First-principles data

compound, symmetry, system, theory, remark, result
trigonal HfCo6Ge4Si2, P312, "Zn_Ge center (site 1 of 3), 1/12 substitution", r2SCAN+rVV10, -, substitution energy 0.43 eV
orthorhombic YNi2Zn, Pmma, "(001) face, film thickness 6.5 Å", HSE, -, density of states within about 0.2 eV of the Fermi level 0.377 states/eV per atom
monoclinic Cd5B3O9Cl, Cm, "Cd_i (q = 0) center, 36-atom supercell", rev-vdW-DF2, -, theoretical widest gap near the Fermi level 1.289 eV; theoretical gap between filled and empty levels 1.289 eV
tetragonal Sc2RuSn, P4/mmm, "(110) face, film thickness 6.8 Å", r²SCAN, -, mean distance to the nearest neighbour 2.821 Å; distance between the film's outermost nuclei 4.939 Å; shortest distance between two atoms 2.616 Å
cubic Rb2MgCdF6, Fm-3m, "(110) face, film thickness 11.9 Å", HSE, -, surface energy 0.78 J/m2
tetragonal MgNiSi, P4/nmm, -, LDA, -, density of states within about 0.4 eV of the Fermi level 0.503 states/eV per atom
orthorhombic PuBr3, Cmcm, -, HSE06+D3(BJ), -, magnetic moment 1.25 μB/atom
rhombohedral Ti4Ir2Co, R-3m, -, HSE, -, magnetic moment 0.15 μB/atom
trigonal TiB2, P-3m1, "Mn_Ti center, 1/18 substitution", GGA-PBEsol, -, density of states within about 0.4 eV of the Fermi level 0.188 states/eV per atom; spin polarisation near the Fermi level 13.85 %; net spin moment of the cell 2.35 μB; largest spin moment on one atom 1.982 μB
Sr2ZnPAs, Cmc21, "(100) surface, 8.4 Å film", HSE, -, ionization potential 3.41 eV
rhombohedral AgGaTe2, R3m, -, GGA-PBEsol, -, density of states within about 0.2 eV of the Fermi level 0.252 states/eV per atom; mean Fermi velocity 3.607 10⁵ m/s
tetragonal MgRu2Al3, P4/mmm, "(101) face, film thickness 11.7 Å", rev-vdW-DF2, doubtful: it includes the strain energy of another functional's geometry, surface energy 2.25 J/m2